{"formula": "matlockite-type BiOCl", "case": "antisite Cl on the O sublattice (Cl(O)), in the growth regime where the defect forms most readily", "xc": "r²SCAN+rVV10 with HSE06 band edges", "defect formation energy E^f for a mid-gap Fermi level [eV]": 1.04}
{"formula": "orthorhombic Si₂(CN₂)N₂", "sg": "Aea2", "case": "substitutional Cr on the C site (Cr(C)), Δμ from equilibrium with the host's decomposition products", "xc": "r²SCAN with HSE06 band edges", "defect formation energy E^f for a mid-gap Fermi level [eV]": 4.03}